Computed values

Within scalar-relativistic r2SCAN, an isolated pair of neutral Sc and Ti atoms (lowest electronic state found, relative to the separate atoms) (remark: not checked against measurements) is found to have an interaction energy at a separation of 0.5 Å of 920.5 eV, an interaction energy at a separation of 0.6 Å of 537.2 eV and an interaction energy at a separation of 0.7 Å of 305.2 eV.
Within scalar-relativistic r2SCAN, an isolated Al⁰–K⁰ atom pair (pair energy minus the sum of the isolated-atom energies, lowest state found) (remark: not checked against measurements) is found to have an interaction energy at a separation of 2.6 Å of -0.094 eV and an interaction energy at a separation of 2.8 Å of -0.400 eV.
Within scalar-relativistic PBE0, an isolated pair of neutral V and La atoms (lowest electronic state found, relative to the separate atoms) (remark: not checked against measurements) is found to have an interaction energy at a separation of 2.2 Å of -1.587 eV.
an isolated As⁰–Nb⁰ atom pair (pair energy minus the sum of the isolated-atom energies, lowest state found) was studied in scalar-relativistic LDA (remark: not checked against measurements), where its interaction energy at a separation of 0.7 Å equals 630.4 eV, its interaction energy at a separation of 0.8 Å equals 381.7 eV, its interaction energy at a separation of 0.9 Å equals 241.4 eV, its interaction energy at a separation of 1 Å equals 155.4 eV, its interaction energy at a separation of 1.1 Å equals 100.4 eV and its interaction energy at a separation of 1.2 Å equals 64.62 eV.
Within scalar-relativistic r2SCAN, an isolated C⁰–S⁰ atom pair (pair energy minus the sum of the isolated-atom energies, lowest state found) (remark: not checked against measurements) is found to have an interaction energy at a separation of 0.35 Å of 702.4 eV, an interaction energy at a separation of 0.4 Å of 498.5 eV, an interaction energy at a separation of 0.45 Å of 363.4 eV, an interaction energy at a separation of 0.5 Å of 272.2 eV, an interaction energy at a separation of 0.6 Å of 164.1 eV and an interaction energy at a separation of 0.7 Å of 105.5 eV.
Within scalar-relativistic Hartree-Fock, an isolated Si⁰–Pt⁰ atom pair (pair energy minus the sum of the isolated-atom energies, lowest state found) (remark: not checked against measurements; lacks spin-orbit coupling, which matters here) is found to have an interaction energy at a separation of 1.5 Å of 9.230 eV, an interaction energy at a separation of 1.6 Å of 4.422 eV, an interaction energy at a separation of 1.8 Å of -0.308 eV and an interaction energy at a separation of 2 Å of -1.639 eV.
Within scalar-relativistic LDA, the Te + Te system (two neutral atoms in free space) (pair energy minus the sum of the isolated-atom energies, lowest state found) (remark: not checked against measurements) is found to have an interaction energy at a separation of 1.4 Å of 59.60 eV, an interaction energy at a separation of 1.5 Å of 39.69 eV, an interaction energy at a separation of 1.6 Å of 25.77 eV, an interaction energy at a separation of 1.8 Å of 9.072 eV, an interaction energy at a separation of 2 Å of 0.991 eV and an interaction energy at a separation of 2.2 Å of -2.618 eV.
an isolated Si⁰–Os⁰ atom pair (pair energy minus the sum of the isolated-atom energies, lowest state found) was studied in scalar-relativistic PBE0 (remark: not checked against measurements), where its interaction energy at a separation of 0.25 Å equals 9911.7 eV, its interaction energy at a separation of 0.3 Å equals 6321.9 eV, its interaction energy at a separation of 0.35 Å equals 4238.8 eV, its interaction energy at a separation of 0.4 Å equals 2949.4 eV, its interaction energy at a separation of 0.45 Å equals 2094.2 eV and its interaction energy at a separation of 0.5 Å equals 1509.4 eV.
Within scalar-relativistic MP2, an isolated He⁰–Re⁰ atom pair (pair energy minus the sum of the isolated-atom energies, lowest state found) (remark: not checked against measurements; less sure, as one determinant describes the pair poorly) is found to have an interaction energy at a separation of 0.1 Å of 9244.2 eV.
an isolated pair of neutral Ge and Se atoms (lowest electronic state found, relative to the separate atoms) was studied in scalar-relativistic Hartree-Fock (remark: not checked against measurements), where its interaction energy at a separation of 1.2 Å equals 48.30 eV, its interaction energy at a separation of 1.3 Å equals 30.59 eV, its interaction energy at a separation of 1.4 Å equals 18.62 eV, its interaction energy at a separation of 1.5 Å equals 10.53 eV, its interaction energy at a separation of 1.6 Å equals 5.131 eV and its interaction energy at a separation of 1.8 Å equals -0.584 eV.
Within scalar-relativistic CCSD(T), an isolated pair of neutral Cd and Pt atoms (lowest electronic state found, relative to the separate atoms) (remark: not checked against measurements; lacks spin-orbit coupling, which matters here; less sure, as one determinant describes the pair poorly) is found to have an interaction energy at a separation of 2.2 Å of -0.616 eV and an interaction energy at a separation of 2.4 Å of -1.124 eV.
Within scalar-relativistic MP2, an isolated Cl⁰–Hg⁰ atom pair (pair energy minus the sum of the isolated-atom energies, lowest state found) (remark: not checked against measurements) is found to have an interaction energy at a separation of 1.6 Å of 10.29 eV, an interaction energy at a separation of 1.8 Å of 3.169 eV, an interaction energy at a separation of 2 Å of 0.253 eV and an interaction energy at a separation of 2.2 Å of -0.735 eV.
Within scalar-relativistic PBE0, an isolated Ge⁰–Cs⁰ atom pair (pair energy minus the sum of the isolated-atom energies, lowest state found) (remark: not checked against measurements) is found to have an interaction energy at a separation of 0.7 Å of 843.8 eV, an interaction energy at a separation of 0.8 Å of 512.8 eV, an interaction energy at a separation of 0.9 Å of 317.4 eV, an interaction energy at a separation of 1 Å of 204.1 eV, an interaction energy at a separation of 1.1 Å of 136.1 eV and an interaction energy at a separation of 1.2 Å of 92.98 eV.
an isolated S⁰–Mo⁰ atom pair (pair energy minus the sum of the isolated-atom energies, lowest state found) was studied in scalar-relativistic PBE0 (remark: not checked against measurements), where its interaction energy at a separation of 0.2 Å equals 12030.0 eV, its interaction energy at a separation of 0.25 Å equals 7362.8 eV, its interaction energy at a separation of 0.3 Å equals 4832.4 eV, its interaction energy at a separation of 0.35 Å equals 3364.8 eV, its interaction energy at a separation of 0.4 Å equals 2396.6 eV and its interaction energy at a separation of 0.45 Å equals 1706.6 eV.
an isolated pair of neutral B and Rb atoms (lowest electronic state found, relative to the separate atoms) was studied in scalar-relativistic r2SCAN (remark: not checked against measurements), where its interaction energy at a separation of 0.9 Å equals 69.74 eV, its interaction energy at a separation of 1 Å equals 45.13 eV, its interaction energy at a separation of 1.1 Å equals 29.30 eV, its interaction energy at a separation of 1.2 Å equals 19.23 eV, its interaction energy at a separation of 1.3 Å equals 12.81 eV and its interaction energy at a separation of 1.4 Å equals 8.681 eV.
an isolated Be⁰–Ge⁰ atom pair (pair energy minus the sum of the isolated-atom energies, lowest state found) was studied in scalar-relativistic Hartree-Fock (remark: not checked against measurements), where its interaction energy at a separation of 0.35 Å equals 738.6 eV, its interaction energy at a separation of 0.4 Å equals 540.3 eV, its interaction energy at a separation of 0.45 Å equals 402.7 eV, its interaction energy at a separation of 0.5 Å equals 301.2 eV, its interaction energy at a separation of 0.6 Å equals 170.9 eV and its interaction energy at a separation of 0.7 Å equals 101.7 eV.
an isolated pair of neutral Kr and Zr atoms (lowest electronic state found, relative to the separate atoms) was studied in scalar-relativistic PBE0 (remark: not checked against measurements), where its interaction energy at a separation of 2.2 Å equals 2.117 eV, its interaction energy at a separation of 2.4 Å equals 0.879 eV, its interaction energy at a separation of 2.6 Å equals 0.336 eV, its interaction energy at a separation of 2.8 Å equals 0.113 eV and its interaction energy at a separation of 3 Å equals 0.028 eV.
Within scalar-relativistic PBE0, an isolated Cu⁰–Bi⁰ atom pair (pair energy minus the sum of the isolated-atom energies, lowest state found) (remark: not checked against measurements) is found to have an interaction energy at a separation of 0.8 Å of 519.3 eV, an interaction energy at a separation of 0.9 Å of 321.7 eV and an interaction energy at a separation of 1 Å of 201.7 eV.
an isolated Nb⁰–Cs⁰ atom pair (pair energy minus the sum of the isolated-atom energies, lowest state found) was studied in scalar-relativistic LDA (remark: not checked against measurements), where its interaction energy at a separation of 0.35 Å equals 8563.1 eV, its interaction energy at a separation of 0.4 Å equals 5887.4 eV, its interaction energy at a separation of 0.45 Å equals 4235.1 eV, its interaction energy at a separation of 0.5 Å equals 3149.5 eV, its interaction energy at a separation of 0.6 Å equals 1807.2 eV and its interaction energy at a separation of 0.7 Å equals 1049.9 eV.
Within scalar-relativistic ωB97M-V, an isolated Na⁰–Ge⁰ atom pair (pair energy minus the sum of the isolated-atom energies, lowest state found) (remark: not checked against measurements) is found to have an interaction energy at a separation of 1.6 Å of 5.902 eV, an interaction energy at a separation of 1.8 Å of 2.500 eV, an interaction energy at a separation of 2 Å of 0.562 eV, an interaction energy at a separation of 2.2 Å of -0.480 eV and an interaction energy at a separation of 2.4 Å of -0.983 eV.
an isolated pair of neutral Na and S atoms (lowest electronic state found, relative to the separate atoms) was studied in scalar-relativistic Hartree-Fock (remark: not checked against measurements), where its interaction energy at a separation of 1.5 Å equals 7.622 eV, its interaction energy at a separation of 1.6 Å equals 4.958 eV, its interaction energy at a separation of 1.8 Å equals 1.587 eV, its interaction energy at a separation of 2 Å equals -0.097 eV and its interaction energy at a separation of 2.2 Å equals -1.089 eV.
an isolated Cd⁰–Xe⁰ atom pair (pair energy minus the sum of the isolated-atom energies, lowest state found) was studied in scalar-relativistic CCSD(T) (remark: not checked against measurements), where its interaction energy at a separation of 1.5 Å equals 40.22 eV, its interaction energy at a separation of 1.6 Å equals 28.28 eV, its interaction energy at a separation of 1.8 Å equals 14.44 eV, its interaction energy at a separation of 2 Å equals 7.658 eV, its interaction energy at a separation of 2.2 Å equals 4.214 eV and its interaction energy at a separation of 2.4 Å equals 2.391 eV.
an isolated As⁰–Bi⁰ atom pair (pair energy minus the sum of the isolated-atom energies, lowest state found) was studied in scalar-relativistic Hartree-Fock (remark: not checked against measurements), where its interaction energy at a separation of 0.35 Å equals 9439.2 eV, its interaction energy at a separation of 0.4 Å equals 6532.0 eV, its interaction energy at a separation of 0.45 Å equals 4619.3 eV, its interaction energy at a separation of 0.5 Å equals 3295.0 eV, its interaction energy at a separation of 0.6 Å equals 1769.6 eV and its interaction energy at a separation of 0.7 Å equals 1030.2 eV.
Within scalar-relativistic ωB97M-V, an isolated Sc⁰–Re⁰ atom pair (pair energy minus the sum of the isolated-atom energies, lowest state found) (remark: not checked against measurements) is found to have an interaction energy at a separation of 0.7 Å of 643.8 eV, an interaction energy at a separation of 0.8 Å of 373.0 eV and an interaction energy at a separation of 0.9 Å of 219.6 eV.